First-principles data

* Mn2As3P5 in P1: SevenNet-l3i5 (machine-learned potential) (remark: doubtful) enthalpy of mixing ΔH_mix from the P-1 end members MnP4 and MnAs4 26.36 meV/atom
* brownmillerite Ca2Al2O5: GGA-PBEsol formation energy per atom -3.10 eV per atom [experiment: Ca2Al2O5 (phase not stated): formation enthalpy = -704 kcal/mol (298 K)]